Computed values

At the r2SCAN meta-GGA level, Y2Ru3Al (R-3m, no. 166) shows a ħω_p (intraband, unscreened) of 4.22 eV, a minimum unscreened plasma energy over polarizations of 4.06 eV, a lowest plasmon excitation energy of 15.05 eV, a negative of the ratio of the real to the imaginary part of the permittivity at 633 nm of 0.24, a solar absorptance αs (opaque) of 36 % and a VLT (10 nm film) of 21 %.
At the r2SCAN meta-GGA level, Mn2RuIr (P4/mmm, no. 123) shows a Fermi-level density of states g(EF) in the presence of SOC of 0.72 per eV per atom and a spin-orbit-corrected cohesive energy E_coh of 5.04 eV/atom.
According to r²SCAN+rVV10, RbUBr6 (R-3) has a Rb 4p electron count per atom (filled states) of 6.0, a normalized first moment of the occupied Rb 4p projected density of states about the VBM of -9.80 eV, a U 6d electron count per atom (filled states) of 2.5, a U 5f electron count per atom (filled states) of 2.8, a normalized first moment of the occupied U 5f projected density of states about the VBM of -0.88 eV and a Br 4p electron count per atom (filled states) of 5.2.
At the r2SCAN meta-GGA level, Mg8Ir2Ag (C2/m, no. 12) shows a C46 of 2.8 GPa.